Formula; Symmetry; System; Method; Result
monoclinic AsPd2Se; P2_1/c; -; HSE12s; density of states within about 0.4 eV of the Fermi level 0.365 states/eV per atom
tetragonal PtSiZr4; P4/mcc; neutral Pt on the Zr site, 24-atom supercell; GAM; density of states within about 0.4 eV of the Fermi level 0.907 states/eV per atom
MnNi6Ga; P4/mmm; Fe substituting for Ni (next to 4 Mn and 8 Ni), 1 in 24; r2SCAN; "density of states within about 0.4 eV of the Fermi level 0.607 states/eV per atom; spin polarisation near the Fermi level -33.67 %; net spin moment of the cell 28.95 μB; largest spin moment on one atom 3.605 μB"
Ta3Nb8; C2/m; -; HSE06; density of states within about 0.4 eV of the Fermi level 1.163 states/eV per atom